First-principles data

Fe7InN2 (space group Fm-3m), O substituting for N, 1 in 8 by DFT (r2SCAN) → a-axis lattice constant 7.694 Å, mean dopant–neighbour distance over the 6 closest atoms 1.959 Å, volume change per atom 0.130 %
Zr6PtPd (space group Pm-3, cubic), Na_Zr center, 1 out of 24 by DFT (r2SCAN) → a-axis lattice constant 5.457 Å, mean dopant–neighbour distance over the 14 closest atoms 3.186 Å, volume change per atom -0.058 %
Zr2PtPdGa2 (space group P-6m2, hexagonal) by DFT (r2SCAN) → a-axis lattice constant 4.465 Å, c 5.961 Å, mass per unit volume 10.06 g/cm³, mean nearest-neighbour distance 2.708 Å, shortest nearest-neighbor distance 2.578 Å
Nb5V (space group C2/m, monoclinic) by DFT (r2SCAN) → a-axis lattice constant 10.29 Å, b 3.261 Å, c 6.505 Å, mass per unit volume 8.261 g/cm³, mean nearest-neighbour distance 2.784 Å, ∠(a, c) of the conventional cell 108.3 degrees
Ag2HgSiS4 (space group I-42m), Sb substituting for Hg, 1 in 4 by DFT (r2SCAN) → a-axis lattice constant 5.723 Å, c 11.14 Å, mean dopant–neighbour distance over the 4 closest atoms 2.695 Å, volume change per atom 1.736 %
Hf2NbCN2 (space group I4mm, tetragonal) by DFT (r2SCAN) → a-axis lattice constant 3.196 Å, c 13.62 Å
In15PbO24 (space group R-3) by DFT (r2SCAN) → a-axis lattice constant 14.45 Å, c 8.829 Å
WCo3Ni4 (space group I4/mmm, tetragonal) by DFT (r2SCAN) → a-axis lattice constant 3.485 Å, c 14.74 Å
CaWO4 (space group P2/c, monoclinic) by DFT (r2SCAN) → a-axis lattice constant 5.162 Å, b 5.718 Å, c 5.187 Å
In7P6Sb (space group Cm), Mg substituting for In (site 5 of 7), 1 in 21 by DFT (r2SCAN) → a-axis lattice constant 7.288 Å, b 4.208 Å, c 24.58 Å, mean dopant–neighbour distance over the 4 closest atoms 2.656 Å, volume change per atom -0.823 %
SrMg4Ga2 (space group Cmmm, orthorhombic) by DFT (r2SCAN) → a-axis lattice constant 4.558 Å, b 16.00 Å, c 4.556 Å, mass per unit volume 3.242 g/cm³, mean nearest-neighbour distance 2.809 Å, shortest nearest-neighbor distance 2.516 Å
Hf4AlGe7 (space group C2, monoclinic) by DFT (r2SCAN) → a-axis lattice constant 5.336 Å, b 5.336 Å, c 15.13 Å